## HfSbTe₄ (C2/m)
r2SCAN+rVV10 results
calculated band gap with spin-orbit coupling: 0.00 eV

## La₂YMgTe₅ (Cmc2₁)
r2SCAN+rVV10 results
mean Bader basin volume (La): 24.4 Å³
mean Bader basin volume (Y): 16.6 Å³
mean Bader basin volume (Mg): 6.8 Å³
mean Bader basin volume (Te): 42.3 Å³

## Mn₂CuSb₃ (P4̄m2)
r2SCAN meta-GGA results
colour CIELAB (L*): 79
colour CIELAB (a*): 6
colour CIELAB (b*): -3
colour CIELAB (C*): 7

## Li₄P₂O₇ (C2/c)
r2SCAN meta-GGA results
electron density of states mass: 0.62 m_e
effective density of conduction states at 300 K: 1.2e+19 per cm³
distance to the next conduction band: 1.53 eV
hole mass: 12 m_e
hole density of states mass: 17 m_e
effective density of valence states at 300 K: 1.7e+21 per cm³

## Sr₃CoSb₂O₉ (C2/m)
r2SCAN+U results
sizes of spin moments (with spin-orbit coupling, Co): 2.60 μB

## RbCaPSe4 (P21/m)
r2SCAN+rVV10 results
energy of formation: -1.14 eV per atom

## BaGe₂ (P3̄m1)
r2SCAN meta-GGA results
electrons per atom (filled shells, Ba 5p): 5.9
band centre from the Fermi level (filled shells, Ba 5p): -14.07 eV
electrons per atom (filled shells, Ge 4s): 1.5
band centre from the Fermi level (filled shells, Ge 4s): -8.64 eV
electrons per atom (filled shells, Ge 4p): 3.1
band centre from the Fermi level (filled shells, Ge 4p): -3.06 eV

## Na₃LiRuO₅ (P1̄)
r2SCAN meta-GGA results
quadrupole coupling size (Ru): 113 MHz
highest NQR line (Ru): 31.3 MHz

## Rb₂Au₂P₂S₆ (C2/m)
r2SCAN+rVV10 results
field gradient Vzz (Rb): -1.56 ×10²¹ V/m²
field gradient's asymmetry (Rb): 0.78
quadrupole coupling size (Rb): 5.03 MHz
highest NQR line (Rb): 2.76 MHz
field gradient Vzz (P): -2.07 ×10²¹ V/m²
field gradient's asymmetry (P): 0.37

## Pd₈In₂Sb (C2/m)
r2SCAN meta-GGA results
calculated band gap with spin-orbit coupling: 0.00 eV

## C₁₀H₄N₂S₂ (P1̄)
r2SCAN+rVV10 results
elastic constant (C24): 9.0 GPa
elastic constant (C25): 4.6 GPa
elastic constant (C26): -6.9 GPa
elastic constant (C34): 8.2 GPa
elastic constant (C35): 3.5 GPa
elastic constant (C36): -0.3 GPa

## VZn₃ (P4/mmm)
r2SCAN meta-GGA results
energy of formation: -0.11 eV per atom

## KAg₃Se₂ (C2/m)
r2SCAN shifted to the HSE06 gap results
refractive index at 589 nm (nearly perpendicular to the bc plane): 2.77
refractive index at 589 nm (along b): 2.86
refractive index at 589 nm (at 9° from c): 3.08

## AcPa₂NpO₈ (I4̄m2)
r2SCAN meta-GGA results
volume: 14.2 Å³ per atom

## BaAu2Ga (Pnma)
r2SCAN meta-GGA results
field gradient Vzz (Ba): 7.61 ×10²¹ V/m²
field gradient's asymmetry (Ba): 0.91
quadrupole coupling size (Ba): 43.5 MHz
highest NQR line (Ba): 24.5 MHz
field gradient Vzz (Ga): 6.07 ×10²¹ V/m²
field gradient's asymmetry (Ga): 0.22

## Pt₄ZnAl₃ (I4/mmm)
r2SCAN meta-GGA results
states at the Fermi level: 0.30 per eV per atom

## 2H-TaSe2 (P63/mmc)
HSE06 hybrid DFT results
calculated least direct gap: 0.57 eV

## Rb₂K₂ZnSb₂ (R3̄m)
r2SCAN+rVV10 results
volume: 43.8 Å³ per atom

## NaCeS2 (R-3m)
r2SCAN meta-GGA results
mean electron mass: 6.10 electron masses

## AgBiMo4O14 (I4)
r2SCAN meta-GGA results
gap slope with pressure: -60.2 meV/GPa
calculated gap slope with log volume: 3.29 eV
calculated least direct gap slope with log volume: 3.23 eV
hydrostatic bulk modulus: 54.6 GPa

## Fr2Cu3CoF12 (C2/m)
r2SCAN+U results
magnetisation: 0.085 T
spin polarisation at Fermi level: 100 %

## Ba₂Sr₃InAl₅ (P6̄m2)
r2SCAN meta-GGA results
absorption of a small sphere in water (400 to 700 nm): 20 μm²/μm³
absorption of a small sphere in water (700 to 1350 nm): 7.5 μm²/μm³

## BaAu6Ge2 (P4/mmm)
r2SCAN meta-GGA results
mean interband ε2 from 800 to 2500 nm: 35

## C₁₉H₂₅NO₈ (P1)
r2SCAN+rVV10 results
elastic constant (C45): -2.4 GPa
elastic constant (C46): 0.9 GPa
elastic constant (C56): 1.5 GPa